DFT results

Mg2HgSe3 in Cc, substitutional Cd impurity at the Hg site (Cd_Hg), 1 out of 6 by PBEsol+D3 (remark: doubtful: it includes the strain energy of another functional's geometry) -> substitution energy -0.70 eV
TiVO4 in Pmma, (100) surface, 7.6 Å film by r2SCAN+D3(BJ)-ATM -> work function 5.11 eV
AgTl2AsSe4 in P1, neutral As-on-Se antisite defect (As_Se) (site 3 of 4), 32-atom cell, μi = μi(pure element) by r²SCAN (remark: doubtful: it includes the strain energy of another functional's geometry) -> defect formation energy 1.04 eV
TiCu2Al in Fm-3m, Ga substituting for Al, 1 in 8 by BEEF-vdW -> substitution energy 0.29 eV
Ru₂Al₃ in I4/mmm, #139, Bi-for-Al substitution (next to 6 Al and 8 Ru), 1 out of 15 by GGA-PBEsol -> substitution energy 2.64 eV
SrCaNi3 in P3m1, (11-20)-oriented surface, t_film = 4.0 Å by r²SCAN -> mean distance to the nearest neighbour 2.429 Å, distance between the film's outermost nuclei 2.376 Å, shortest distance between two atoms 2.269 Å
FePS in P21/c by N12-SX -> calculated widest gap near the Fermi level 1.416 eV, calculated gap between filled and empty levels 1.416 eV [experiment: band gap = 0.25 eV (arsenopyrite type, ceramic, thermal gap, from data above 500 K, resistivity versus temperature)]
Mg2SeIBr in C2/m by MS0 (remark: doubtful) -> hole mass (harmonic mean over directions) 0.658 m_e
CoMgIn3 in Pm-3m by HSE (remark: doubtful: the cell and its end members may not have kept one structure) -> energy of mixing from CoIn4 and CoMg4 in the Pm-3m structure -31.36 meV/atom
Mn8Ge in I4/mmm by optB88-vdW -> density of states within about 0.4 eV of the Fermi level 1.258 states/eV per atom
Cd7ZnSe5Te3 in P3m1 by HISS -> calculated widest gap near the Fermi level 1.273 eV, calculated gap between filled and empty levels 1.273 eV
Zn2CdTe3 in Cmc21, In substituting for Zn, 8.33% In by r²SCAN -> lattice constant a 13.37 Å, lattice constant b 7.733 Å, lattice constant c 7.275 Å, mean distance from the doped site to its 4 nearest neighbours 2.887 Å, change in volume per atom 2.321 %
CsAgTeCl6 in P312, (11-20)-oriented surface, t_film = 10.4 Å by optPBE-vdW (remark: doubtful: it includes the strain energy of another functional's geometry) -> surface energy 0.26 J/m²
PtNiAl2 in I-4m2, neutral Ni vacancy (V_Ni), 36-atom cell, μi = μi(pure element) by HSE (remark: doubtful: it includes the strain energy of another functional's geometry) -> defect formation energy 1.39 eV
SrCa2Zn2Si2 in R-3m, (11-20)-oriented surface, t_film = 10.4 Å by HSE -> density of states within about 0.2 eV of the Fermi level 0.419 states/eV per atom
Pd3Se4 in R-3m by r²SCAN -> density of states within about 0.4 eV of the Fermi level 0.379 states/eV per atom